Calculated properties

- otherwise H-covered Si(001)-2×1 with unrebonded SB steps, reaction B2H6(g) → BH3* + BH3(g) (dissociative adsorption) at two neighbouring atoms of a step's edge (bare Si and bare Si), 4.73 nm² cell: RPBE//r²SCAN+rVV10 (remark: not checked against measurements) adsorption energy before reaction (negative if bound) 0.16 eV, reaction energy (from the separated reactants to the separated products) 1.12 eV
- amorphous SiO2 surface with an OH density of 4.1 nm⁻², reaction O-H* + Si(nPr)Cl3 → O-SiCl3* + C3H8 (first ligand exchange), 1.45 nm² simulation cell: ωB97M-V//r²SCAN+rVV10 with a CCSD(T) cluster correction (remark: not checked against measurements; one patch of a glass that a learned potential made) adsorption energy before reaction (negative if bound) -0.86 eV, reaction energy (from the separated reactants to the separated products) -1.48 eV, reaction energy (from the separated reactants to the adsorbed products, before desorption) -1.81 eV, desorption energy of the gaseous product 0.33 eV